| Formula | Space group | Case | Method | Remark | Result |
|---|---|---|---|---|---|
| Ge | Fd-3m | ordered alloy with C substituting for 1 of 16 Ge atoms, charge-neutral Ge15C cell with F-43m symmetry, under [111] uniaxial tensile stress, remaining stresses zero | r2SCAN meta-GGA | - | transverse strain perpendicular to the loading direction and to [1-10] at 15% tensile strain -1.5 %; transverse strain perpendicular to the loading direction and to [1-10] at 17.5% tensile strain -1.6 %; transverse strain perpendicular to the loading direction and to [1-10] at 20% tensile strain -1.6 % |
| amorphous InGaZnO4 surface carrying 6.9 × 10¹⁴ OH/cm² | - | band of the bend of OH bonded to two Zn (mixed with the twist of SiH2 bonded to two O; torsion of OH bonded to Si; the higher in wavenumber of 2 such; one mode per cell) at the reacting site after the step O-SiH3* + H2O → O-SiH2(OH)* + H2 (earlier: SiH3(NiPr2) binds at O-H and loses NiPr2 as HNiPr2), lateral cell size 1.2 nm² | DFT (PBEsol) | not checked against measurements; one small patch, and a learned potential made the glass; the product may have lower forms; rough, from few k-points | infrared band strength per cell, summed over the two in-plane axes 370 km/mol |
| Ru | P6_3/mmc | free-standing (0001) nanofilm (thickness 2.99 nm), 14-atomic-layer slab, ordered F adsorption on the top side at a coverage of 7.9 × 10¹⁴ atoms/cm² | r2SCAN meta-GGA | - | vertical distance of fluorine above the slab's uppermost atom 1.66 Å; shortest F–Ru adsorbate–substrate distance 2.10 Å |
| Mo | Im-3m | F-N complex (off-center substitutional F at the Mo site, interstitial N), 108-site cell, pair separation 2.30 Å, no common host neighbours, F with 3 and N with 5 Mo neighbours | r2SCAN meta-GGA | - | minimum N-Mo distance 1.98 Å |
| fluorinated anatase TiO2(101), with 5.2 terminal F and 5.2 bridging F per nm² | - | C atom (bonded to 3 H and C) of intact adsorbed EtOH, areal coverage of 0.86 per square nanometer | PBEsol ΔSCF on r²SCAN+rVV10 geometries | not checked against measurements | C 1s binding energy shift referenced to gas-phase ethanol (C bonded to 3 H and C) 0.38 eV |
| zinc-blende GaP | F-43m | Mg on Ga's site next to N on P's site, charge -1, C3v symmetry, local vibrational mode: the highest of 3, 2-fold degenerate | r2SCAN meta-GGA | - | harmonic frequency 519 cm^-1; harmonic frequency calculated in the 64-atom host supercell with one k-point 524 cm^-1; ν̃_harm (¹⁴N → ¹⁵N at the defect's N) 503 cm^-1 |
| Ga-Zn-O in the amorphous phase (Ga:Zn at. ratio 1:2) | - | Zn atom (bonded to 3 O; to 4 O without the defect; 2.20 Å from the defect) at an O vacancy (charge 0; the missing O was bonded to 1 Ga and 2 Zn; nearest metals Zn at 1.3 Å, Ga at 1.6 Å, Zn at 2.2 Å, Zn at 3.4 Å and Ga at 3.4 Å) | r2SCAN meta-GGA | such values missed their lab check; a learned potential made the glass | QCC C_Q for Zn-67 45.4 MHz; η_Q 0.79 |
| clean Ir(111) single-crystal surface | - | ordered monolayer of the carboxylic acid C3H6O2 (R-COOH → RCOO* + ½ H2, R = ethyl), molecular coverage 3.93 nm⁻², 1 per periodic cell | BEEF-vdW on rev-vdW-DF2 geometries | this kind of calculation missed its lab check; such changes were mostly too negative | coating-induced work function change -1.85 eV |
| In-Ga-O in the amorphous phase (In:Ga at. ratio 1:2) | - | Ga atom (bonded to 4 O; 3.65 Å from the defect) at interstitial H (charge +1; as a hydroxyl; nearest metals Ga at 2.4 Å, Ga at 2.4 Å, Ga at 3.0 Å, Ga at 3.1 Å and In at 3.4 Å) | HSE06 on r²SCAN geometries | such values missed their lab check; a learned potential made the glass | ⁷¹Ga quadrupole coupling C_Q (eQV_zz/h) -18.0 MHz |
| β-Si3N4 (0001) face with 6.0 Si–H/nm² plus 6.0 NH/nm² | - | recoil ejection of SiH from the surface, outward momentum normal to the surface imparted to the entire SiH moiety, attached via 3 Si–N bonds with its Si lying 1.16 Å beneath the topmost atom, 1.50 nm² simulation cell, 0 K | r²SCAN+rVV10 on r²SCAN geometries | not checked against measurements | single-point removal energy of neutral SiH with no geometry optimization 13.46 eV |
| a regular Si-O bond near the interface of SiO2 on 4H-SiC(11-20) | - | 0.2 Å into the 4H-SiC from interface 1, total charge 0, reaction: Si-O + H2O → Si-OH + H-O | RPBE | one path at one site in one model; may include a change elsewhere in the stack; not checked against measurements | forward energy barrier 3.55 eV |
| the reaction AlH* → Al* + H* on Al/Cu-terminated θ-CuAl2(101) | - | - | harmonic transition-state theory on rev-vdW-DF2 | this method missed its lab check on barriers | log10(k_f/s⁻¹) at 200 °C 10.0; log10(k_f/s⁻¹) at 300 °C 10.5; log10(k_f/s⁻¹) at 400 °C 10.8; log10 k_b (s⁻¹ per site, unit coverages) at 300 °C 8.5 |
| wurtzite GaN | - | hydrogen–phosphorus complex (H_i–P_N), total magnetic moment 1 μB for q = 0 and 0 μB for q = -1, metastable configuration at q = -1 | HSE06 + one-dimensional multiphonon theory | one charge is never the lowest (negative U); other routes probably dominate; depends on where the coupling is taken; such values missed their lab check badly, and real capture can be far faster | hole capture cross section by direct multiphonon emission at 300 K for the defect in charge state -1 1.8e-20 cm²; hole capture cross section by direct multiphonon emission at 150 K for the defect in charge state -1 1.5e-20 cm²; hole capture cross section by direct multiphonon emission at 450 K for the defect in charge state -1 4.5e-20 cm²; C_p (300 K, direct multiphonon capture, defect charge q = -1 before capture) 1.8e-13 cm³/s; thermal activation energy of σ_p near 300 K, hole capture by the defect in charge state -1 0.04 eV |
| diamond cubic Si | - | gallium–vacancy pair (V_Si–Ga_Si), lowest-energy configuration for each charge state | HSE06 hybrid DFT | the spin is unsure | lowest eigenvalue of the elastic dipole tensor in charge state -1, with the Fermi level at the VBM (positive for lattice expansion) -9.6 eV; intermediate principal double-force moment of the defect (elastic dipole, positive = expansive), charge -1, Fermi level at the top of the valence band -2.7 eV; highest principal component of the elastic dipole tensor, P_max (charge state -1, Fermi level at the valence band maximum, positive for expansion of the host) -2.7 eV |
| hafnium zirconium oxide HfZrO4 | Pc | strontium–nitrogen complex (Sr_Hf–N_O), polar orthorhombic phase, Hf and Zr in alternate (001) planes, charge 0, spin 1/2, on the O site with 2 Hf and 1 Zr at a mean 2.11 Å, about C1 symmetry, nucleus: O with 1 N at 1.38 Å, 2 Zr at 2.26 to 2.35 Å and 2 Hf at 2.37 to 2.64 Å, 1.38 Å from the atom with the most spin | r²SCAN on HSE06 geometries | in a test radical the isotropic part was over 25% off the all-electron value | ¹⁷O A_iso -26.0 MHz; anisotropic part b of the ¹⁷O hyperfine interaction (A∥ = a_iso + 2b) -26.5 MHz |
| Re | P63/mmc | in shear on (0001) along [1-100], other stresses relaxed | DFT (PBEsol) | not checked against measurements; in r2SCAN the structure is unstable, or nearly so, even before it's strained; earlier instabilities weren't tested | γ_eng at τ_peak 8.3 % |